## H atom in an interstitial position near the boundary between monoclinic ZrO2(001) and amorphous SiO2, on the a-SiO2 side, 0.9 Å from interface 1, bonds: 1 O at charge +1, 1 Si at charge -1
DFT (r2SCAN) results
remark: one site in one model; a metastable level in HSE06; includes a wider rearrangement of the stack; the H stays a proton, with its electrons on the stack's own atoms; the same calculation in HSE06 missed its lab check
Fermi level above the monoclinic ZrO2 VBM at which charge states 0 and -1 have equal formation energy: 2.37 eV